Simulation summary

We ran r²SCAN+rVV10 on the reaction HfCp(NMe2)3 → Hf(C5H5)(NMe2)2* + NMe2* (HfCp(NMe2)3 = (cyclopentadienyl)tris(dimethylamido)hafnium) on amorphous WO3 with 4.1 OH per nm² (a model of tungsten's native oxide) (1.46 nm² cell) (remark: one patch of a glass that a learned potential made) and found that its dTS(Hf–O) of the bond formed in the reaction is 2.09 Å, its dTS(N–W) of the bond formed in the reaction is 2.09 Å, its dTS(Hf–N) of the bond cleaved in the reaction is 2.75 Å and its lower limit on the imaginary-mode wavenumber at the TS is 61 1/cm.

When the reaction O-Hf(MeCp)2(OMe)* + H2O → O-Hf(MeCp)2(OH)* + MeOH (co-reactant's ligand exchange; following O-H* + Hf(MeCp)2Me(OMe) → O-Hf(MeCp)2(OMe)* + CH4; the grafted Hf is bonded to one O of the surface) on α-cristobalite SiO2(101) surface with a single-silanol density of 4.9 nm⁻² (1.63 nm² cell) is calculated with r²SCAN+rVV10, the d(Hf–O) at the TS (bond formed) is 2.49 Å, the distance between H and O at the transition state, the shorter of two bonds the reaction forms is 1.19 Å, the distance between H and O at the transition state, the longer of two bonds the reaction forms is 1.52 Å, the TS bond length of the shorter of the two O–H bonds that are cleaved is 1.01 Å, the R(O-H) in the transition-state geometry, longer of the two bonds broken is 1.22 Å and the d(Hf–O) at the TS (bond cleaved) is 2.17 Å.